Calculated properties

Q: What does PBE give for monoclinic HfPb$_{2}$Si$_{3}$N$_{8}$ [Pm] (remark: doubtful: the cell and its end members may not have kept one structure)?
A: The mixing enthalpy with respect to P$\bar{6}$ Pb$_{3}$Si$_{3}$N$_{8}$ and P$\bar{6}$ Hf$_{3}$Si$_{3}$N$_{8}$ is 0.471 meV per atom.